## KCu3S2 in P-3m1, no. 164
PBEsol results
frequency of the lowest Γ-point optical mode (negative values denote imaginary frequencies): 56.66 cm-1
mean high-frequency relative permittivity: 5.963
lattice thermal conductivity (κxx + κyy + κzz)/3 at 300 K: 1.230 W/mK
κL (⊥ c, 300 K): 1.585 W/mK
lattice contribution to the c-axis thermal conductivity at 300 K: 0.521 W/mK
isotropic average of the lattice thermal conductivity tensor at 300 K in the absence of isotopic disorder: 1.236 W/mK

## SrMg2P2 in P-3m1, no. 164
PBEsol results
frequency of the lowest Γ-point optical mode (negative values denote imaginary frequencies): 130.4 cm-1
lattice thermal conductivity (κxx + κyy + κzz)/3 at 300 K: 6.839 W/mK
κL (⊥ c, 300 K): 7.256 W/mK
lattice contribution to the c-axis thermal conductivity at 300 K: 6.003 W/mK
isotropic average of the lattice thermal conductivity tensor at 300 K in the absence of isotopic disorder: 6.924 W/mK

## NbW4MoC6 in P-6m2, no. 187
PBEsol results
frequency of the lowest Γ-point optical mode (negative values denote imaginary frequencies): 75.56 cm-1
ρab (phonon-limited, 300 K): 13.43 micro-ohm cm
e-ph coupling constant: 0.263
conduction-electron mean free path at 300 K: 11.45 nm

## C54 TiGe2 in Fddd, -1.5% uniaxial strain along [001], other dimensions held
HSE06 results
frequency of the lowest Γ-point optical mode (negative values denote imaginary frequencies): 97.70 cm-1

## NbRh7 in Fm-3m
PET-MAD-S 1.6 (machine-learned potential) results
frequency of the lowest Γ-point optical mode (negative values denote imaginary frequencies): 97.14 cm-1

## W5Ag in Cmmm, no. 65, +2% biaxial strain parallel to (001)
HSE06 results
frequency of the lowest Γ-point optical mode (negative values denote imaginary frequencies): -78.76 cm-1

## NaCuC2 in P4/mmm, no. 123
PBEsol results
frequency of the lowest Γ-point optical mode (negative values denote imaginary frequencies): 94.29 cm-1

## TiCo2Pt in P4/mmm, no. 123
PBEsol results
remark: doubtful: the run may have ended in a false, metastable or unconverged electronic or spin state
frequency of the lowest Γ-point optical mode (negative values denote imaginary frequencies): 148.8 cm-1

## VAu3 in P4/mmm, no. 123
PBEsol results
remark: not the ground state; doubtful
frequency of the lowest Γ-point optical mode (negative values denote imaginary frequencies): 60.50 cm-1

## AgGaSeTe in Cc, no. 9, external pressure of 1.5 GPa
r2SCAN results
frequency of the lowest Γ-point optical mode (negative values denote imaginary frequencies): 24.40 cm-1

## Sc2TiNbO7 in Cm, no. 8
PBEsol results
frequency of the lowest Γ-point optical mode (negative values denote imaginary frequencies): 96.72 cm-1

## Sr6S5Se in C2/m, no. 12, +2.25% biaxial strain parallel to (001)
HSE06 results
frequency of the lowest Γ-point optical mode (negative values denote imaginary frequencies): 89.88 cm-1

## LaFClI in R3m, no. 160, +1.5% biaxial strain parallel to (0001)
PET-MAD-S 1.6+D3(BJ) (machine-learned potential) results
frequency of the lowest Γ-point optical mode (negative values denote imaginary frequencies): 76.76 cm-1

## ScInZr2C4 in Cmmm
PBEsol results
frequency of the lowest Γ-point optical mode (negative values denote imaginary frequencies): 119.5 cm-1
e-ph coupling constant: 0.428
conduction-electron mean free path at 300 K: 5.275 nm

## SiAs in I4mm
r2SCAN results
frequency of the lowest Γ-point optical mode (negative values denote imaginary frequencies): 224.0 cm-1
ρab (phonon-limited, 300 K): 4.201 micro-ohm cm
phonon contribution to the c-axis resistivity at 300 K: 30.17 micro-ohm cm
e-ph coupling constant: 0.325
conduction-electron mean free path at 300 K: 20.29 nm

## GeSi7C8 in P-4m2, no. 115
PET-OMAD-S+D3(BJ) (machine-learned potential) results
frequency of the lowest Γ-point optical mode (negative values denote imaginary frequencies): 131.1 cm-1
lattice thermal conductivity (κxx + κyy + κzz)/3 at 300 K: 230.1 W/mK
κL (⊥ c, 300 K): 275.4 W/mK
lattice contribution to the c-axis thermal conductivity at 300 K: 139.5 W/mK
isotropic average of the lattice thermal conductivity tensor at 300 K in the absence of isotopic disorder: 291.5 W/mK